At the r²SCAN level, hexagonal ScPdAl [P-62m] shows a resistivity times mean free path along worst axis of 19.5 ×10⁻¹⁶ Ω m².

At the r²SCAN level, RuPtGaAl [F-43m] shows an absorption of a small sphere in water (400 to 700 nm) of 17 μm²/μm³ and an absorption of a small sphere in water (700 to 1350 nm) of 6.8 μm²/μm³.